| crystal | space group | system | method | result |
|---|---|---|---|---|
| ThRu₃B₂ | P6/mmm, no. 191 | - | PBEsol | bulk modulus B0 250 GPa |
| 6R-tantalum disulfide | R3m, no. 160 | neutral V_Ta (site 1 of 2), sulfur-rich, 24 atoms/cell | rVV10 | formation enthalpy 0.78 eV |
| (110) TiMoGe₂Si₂ surface | F222, no. 22 | film thickness 8.4 Å | PBE | work function Φ 4.24 eV |
| CaCN2 | R-3m | (11-20) surface, 5.6 Å film | r2SCAN | mean NN distance 1.509 Å; distance between the top and bottom atomic planes of the slab 3.539 Å; min. internuclear distance 1.226 Å |